Formula, Space group, System, Functional, Softest optical mode frequency at q = 0 (negative if unstable) [cm^-1]
AlB4N4P, R3m, under +1.2% shear between [11-20] and [1-100], PET-OMat-S (machine-learned potential), 152.0